First-principles data

- Na3AcBi2S6 (sodium actinium bismuth sulfide) (C2/m, no. 12): r2SCAN+rVV10 conduction-band effective mass 0.86 mₑ